Computed values

crystal, case, functional, Fe–N_amine bond distance [Å], shortest iron–water bond length [Å], longest Fe–O(H2O) bond [Å]
[Fe(C2H8N2)(H2O)4]²⁺(aq), "octahedral, quintet, ligand bound by 2 amine N; ligand, in any protonation state: ethylenediamine", B3LYP-D4/C-PCM with no outer waters, 2.186, 2.166, 2.192
[Fe(CH5N)(H2O)5]3+ in water, "octahedral, sextet, ligand bound by 1 amine N; ligand, in any protonation state: methylamine", B3LYP-D4/C-PCM with no outer waters, 2.103, 2.042, 2.076